Simulation summary

Task: estimate the PBE result for CdHg5S6 (P31m).
Answer: mixing energy relative to CdS and HgS in the P63mc structure 2.085 meV atom⁻¹

Q: What does r²SCAN+D3(BJ)-ATM+SOC give for CdHg2S3 (Cmc2_1) (remark: doubtful: it includes the strain energy of another functional's geometry)?
A: The mixing energy relative to CdS and HgS in the P63mc structure is 2.963 meV atom⁻¹.